Calculated properties

r²SCAN gives La2IrAu (space group P21/m, #11) a Re ε_r at 633 nm wavelength of 7.0 and an ε_2 at 633 nm of 17.